Calculated properties

a shorted capacitor of polar (Pca21) Hf0.5Zr0.5O2 (001) between Mo(110) electrodes, 8 cation planes thick, ordered alloy, bcc Mo strained to fit the film, abrupt single-domain model, polarization counted from cubic fluorite, with 1/2 O removed and 1/2 F added for each outermost cation at its top interface, polarized toward the top interface, at the interface that the polarization points away from by r2SCAN+rVV10 (remark: not checked against measurements) → surface density of contacts between the film's Zr and the electrode's Mo 13.9 per nm², minimum distance between Zr in the film and Mo in the electrode 2.94 Å, interatomic distance averaged over Zr(film)···Mo(electrode) contacts 3.41 Å
a shorted capacitor of polar (Pca21) Hf0.5Zr0.5O2 (001) between N-ended MoN(0001) electrodes, 8 cation planes thick, ordered alloy, NiAs-type MoN strained to fit the film, abrupt single-domain model, polarization counted from cubic fluorite, at the interface that the polarization points toward by r2SCAN+rVV10 (remark: not checked against measurements; the electrode is strained by up to 8.1%; an electrode reconstructed) → surface density of contacts between the film's Zr and the electrode's Mo 7.6 per nm², minimum distance between Zr in the film and Mo in the electrode 3.46 Å, interatomic distance averaged over Zr(film)···Mo(electrode) contacts 3.52 Å
shorted capacitor of polar (Pca21) Hf0.5Zr0.5O2 (001) on W(110) and under Mo(110), 8 cation planes thick, ordered alloy, bcc W and bcc Mo strained to fit the film, abrupt single-domain model, polarization counted from cubic fluorite, polarized toward the top interface, at the interface that the polarization points toward by r2SCAN+rVV10 (remark: not checked against measurements; the film reconstructed here) → surface density of contacts between the film's Zr and the electrode's Mo 13.9 per nm², minimum distance between Zr in the film and Mo in the electrode 2.79 Å, interatomic distance averaged over Zr(film)···Mo(electrode) contacts 3.18 Å